Calculated properties

Calculations on a two-dimensional (2D) nanosheet of Nb₂STe₃ with DFT (PBEsol) yield a density of states within about 0.4 eV of the Fermi energy of 0.701 states/eV per atom.